DFT results

Q: What does PBEsol give for W2S5O in I4/mmm (remark: doubtful: the cell and its end members may not have kept one structure)?
A: The alloy formation enthalpy from the Pm-3m parent compounds WO3 and WS3 is 42.22 meV per atom.